At the r2SCAN+rVV10//rev-vdW-DF2 level, CH$_3$CH$_2$I* → C$_2$H$_5$* + I* on Ru(0001) precovered with 5.9 Cl/nm² (slab cell with a surface area of 1.02 nm²) (remark: the same calculation in rev-vdW-DF2 missed its lab check on clean surfaces' barriers) shows an E$_{TS}$ − E$_{IS}$, with the adsorbed reactant as initial state of 1.06 eV, a reverse barrier referenced to the products adsorbed separately of 2.00 eV and a TS energy shift, covered minus clean surface, gas-referenced of 1.26 eV.